Ag1 As1 Cu1 O4 (I-4), Pt atom occupying an Ag lattice site, 1 of 4 replaced
functional: HSE06
calculated gap between the highest occupied and lowest unoccupied levels: 0.000 eV
net spin magnetic moment per cell: 3 μB
maximum local spin moment: 0.757 μB

Ni2 Pd1 (P-3m1), (10-10)-oriented surface, film thickness 4.5 Å
functional: HSE06
mean density of states in a window of roughly ±0.2 eV centred on EF: 0.281 states/eV per atom
spin polarisation near the Fermi level: -1.13 %
maximum local spin moment: 1.327 μB

Br1 O4 Rb1 (Pnma), (1 0 0)-oriented surface, film thickness 4.7 Å
functional: HSE06
calculated electronic band gap: 6.22 eV

YRh4Si2 (P42/mnm), Ga substituting for Si, 1 in 8
functional: PET-MAD-S 1.6 (machine-learned potential)
substitutional energy: 0.98 eV

Ca1 N2 Si1 (I-42d), (1 1 0)-oriented surface, film thickness 9.2 Å
functional: HSEsol
calculated lowest direct bandgap: 3.925 eV
measured: bulk Ca1 N2 Si1 (orthorhombic, Pbca): optical gap = 4.16 eV (approximate value, diffuse reflection spectrum)

O2 Sr1 (Cmcm), (1 0 0)-oriented surface, film thickness 10.3 Å
functional: GGA-PBEsol
surface energy γ: 0.40 J m-2

Ag2 Au5 Mg1 (C2/m), Zn atom occupying a Mg lattice site, 1 of 4 replaced
functional: r²SCAN
substitutional energy: 1.11 eV

Bi1 Pt1 Se1 (P213), (0 0 1)-oriented surface, film thickness 6.4 Å
functional: MS-PBEl
calculated electronic band gap: 0.30 eV
measured: bulk Bi1 Pt1 Se1 (pyrite type): band gap = 0 eV (a metal, no gap)

Al2 Cu1 Pt2 Ru1 (P-4m2), neutral Ru-site vacancy, 24-atom supercell
functional: HSE06
mean density of states in a window of roughly ±0.4 eV centred on EF: 0.465 states/eV per atom

YTiF6 (Fm-3m), (001) surface, 4.1 Å film
functional: HSE06
calculated electronic band gap: 2.00 eV

La1 Ru3 Ta2 (P4/mmm), (1 1 0)-oriented surface, film thickness 6.6 Å
functional: r²SCAN
WF: 3.80 eV

Bi3 Br2 Na1 O4 (Amm2), (1 1 0)-oriented surface, film thickness 7.8 Å
functional: N12
ionization potential: 5.22 eV